First-principles data

With r²SCAN+rVV10, we obtain for the (11-21) hexagonal Ba3AuI5 surface (space group P-6m2) a surface energy per unit area of 0.35 J m⁻².

Calculations on the (0001) trigonal NaPt8 surface (space group P-3m1) with DFT-PBEsol yield a surface energy per unit area of 1.17 J m⁻².

With DFT-r2SCAN, we obtain for the (010) surface of TiTa3Pt8 (space group Amm2) a surface energy per unit area of 2.40 J m⁻².

Calculations on the (10-1) monoclinic La2AcWO6Cl3 surface (space group P21/m) with r²SCAN+rVV10 yield a surface energy per unit area of 0.67 J m⁻².

With DFT-r2SCAN, we obtain for the (001) orthorhombic Ti3O surface (space group Pmma) a surface energy per unit area of 2.19 J m⁻².

Calculations on the (11-20) surface of Ba2GaNbO6 (space group P-3m1) with DFT-r2SCAN yield a surface energy per unit area of 1.00 J m⁻².

With DFT-r2SCAN, we obtain for the (100) surface of Cu2HgSiO4 (space group Pmn21) a surface energy per unit area of 0.49 J m⁻².

With DFT-r2SCAN, we obtain for the (121) surface of GdGaO3 (space group Pnma) a surface energy per unit area of 1.37 J m⁻².

Calculations on the (10-10) surface of ZnZr4N3 (space group P63/mmc) with DFT-r2SCAN yield a surface energy per unit area of 1.64 J m⁻².

Calculations on the (01-12) surface of La7Al8ThO24 (space group R32) with DFT-r2SCAN yield a surface energy per unit area of 1.54 J m⁻².

With DFT-r2SCAN, we obtain for the (10-10) surface of NbPd3 (space group P63/mmc) a surface energy per unit area of 1.80 J m⁻².

Calculations on the (111) monoclinic PbY8Ta3O21 surface (space group C2) with DFT-r2SCAN (remark: may be polar) yield a surface energy per unit area of 1.16 J m⁻².

Calculations on the (11-22) trigonal Ba3HgMn2(SO4)6 surface (space group P312) with r²SCAN+U yield a surface energy per unit area of 0.43 J m⁻².

With DFT-r2SCAN, we obtain for the (10-12) trigonal Mn3CoAs4 surface (space group P-3m1) a surface energy per unit area of 0.94 J m⁻².

Calculations on the (100) cubic Cu3Ti2Ta2O12 surface (space group Pn-3) with r²SCAN+U yield a surface energy per unit area of 1.19 J m⁻².

With r²SCAN+rVV10, we obtain for the (100) surface of Hf2ZrO5Se (space group P21/c) a surface energy per unit area of 0.32 J m⁻².